formula; space group; theory; result
strontium metatantalate; P4/mmm, tetragonal; r2SCAN meta-GGA; "V_zz at the Sr nucleus -0.23 ×10²¹ V/m²; electric field gradient asymmetry η at the strontium nucleus 0.00; Sr quadrupolar coupling constant C_Q (absolute value) 1.66 MHz; frequency of the uppermost Sr NQR line 0.277 MHz; V_zz at the Ta nucleus -1.36 ×10²¹ V/m²; electric field gradient asymmetry η at the tantalum nucleus 0.00"
Al3 Ni2 Y1; P6/mmm, hexagonal; r2SCAN meta-GGA; "lightness (L*) 76; CIELAB a* -5; colour coordinate b* 8; metric chroma C*_ab 10"
Ni1 O6 Pd1 Y2; P2_1/c, monoclinic; r2SCAN+U; "E above hull 4 meV per atom; density 6.44 g/cm3"
La2PdCu3Sn4; P-4m2; r2SCAN meta-GGA; "volume-normalized absorption cross section of a small nanosphere in water (400–700 nm) 19 μm²/μm³; volume-normalized absorption cross section of a small nanosphere in water (700–1350 nm) 6.8 μm²/μm³"
Au1 Ca1 In1; Pnma, orthorhombic; r2SCAN meta-GGA; "lightness (L*) 80; CIELAB a* -3; colour coordinate b* -3; metric chroma C*_ab 5"
HfNbSi2P2; P4mm; r2SCAN meta-GGA; "closest Si–Si contact distance 2.45 Å; nearest-neighbour Nb–P distance 2.63 Å; nearest-neighbour Hf–P distance 2.64 Å"
Na1 O4 Rb1 Tc1; I-4, tetragonal; r2SCAN meta-GGA; "local magnetic moment on Tc 0.43 μB; local magnetic moment on O 0.06 μB"
Cs3 Ho2 La1 Se6; C2/m, monoclinic; r2SCAN+rVV10 shifted to the HSE06 gap; "refractive index extrapolated to infinite wavelength 2.27; ion-clamped dielectric constant 5.14; n(589 nm) 2.41; long-wavelength birefringence 0.074; optical anisotropy Δn (589 nm) 0.102; Abbe number (ν_d) 11"
stillwellite-type calcium borophosphate; -; r2SCAN+SOC; "valence-band spin splitting 0.00 meV; conduction-electron spin splitting 0.00 meV"
Ge3 Mg5 Sr1; Cmcm, orthorhombic; r2SCAN meta-GGA; g(E_F) 0.031 per eV per atom
Mo1 Rh2 Zr3; P-3m1, trigonal; r2SCAN meta-GGA; "interband contribution to ε_2 at 3 eV 21; interband contribution to ε_2 at 5 eV 14"
Br6 Sr1 Tb1 Tl1; P-31c, trigonal; r2SCAN+rVV10; ΔE(VB1–VB2) 0.38 eV
Al1 Hf1 Ir1; P-62m, hexagonal; r2SCAN meta-GGA; "number of electrons in occupied 5d states per Hf atom 3.0; barycentre of the filled part of the Hf 5d band referenced to the Fermi energy -2.94 eV; number of electrons in occupied 5d states per Ir atom 8.0; barycentre of the filled part of the Ir 5d band referenced to the Fermi energy -3.32 eV; number of electrons in occupied 3p states per Al atom 2.3; barycentre of the filled part of the Al 3p band referenced to the Fermi energy -3.51 eV"
Br6 Li2 Te1; P-31m, trigonal; r2SCAN+rVV10; "nearest-neighbour Li–Br distance 2.72 Å; nearest-neighbour Te–Br distance 2.72 Å"
VZn; P21/m; r2SCAN meta-GGA; "orbital-resolved DOS at E_F for V 3d (eV⁻¹ per V atom) 0.85; orbital-resolved DOS at E_F for Zn 3d (eV⁻¹ per Zn atom) 0.012"
Bi2Cu2ScO4S2; I4/mmm; r2SCAN+rVV10; "volume-normalized absorption cross section of a small nanosphere in water (400–700 nm) 4.1 μm²/μm³; volume-normalized absorption cross section of a small nanosphere in water (700–1350 nm) 2.9 μm²/μm³"